DFT results

crystal, symmetry, method, remark, net magnetic moment μ [Bohr magnetons per atom]
Cu12CdZn5Ge5PoSe24, C2, hybrid DFT (HSE06), -, 0.00
NaCaMgCo2Ge2, P4/nmm, r2SCAN+rVV10, the magnetic order is undecided, 0.00
NaTl5Sr9O12, P31m, r2SCAN+rVV10, -, 0.00
Pt3PbSn5, C2/c, DFT (r2SCAN), -, 0.00
SrY6ThON7, P4/mmm, r2SCAN+rVV10, -, 0.00
Ti4C3N, C2/m, DFT (r2SCAN), -, 0.00
K2ZnO2, I4/mmm, revTPSS, -, 0.00
ZrNiGe, Pnma, DFT (r2SCAN), -, 0.00
Hf2Os3Al2, I4/mmm, DFT (r2SCAN), -, 0.00
Ti19N21, Cm, DFT (r2SCAN), -, 0.00
Ta3PbC2S2, P63/mmc, DFT (r2SCAN), -, 0.00
LaSbTe, P4/nmm, DFT (LDA), -, 0.00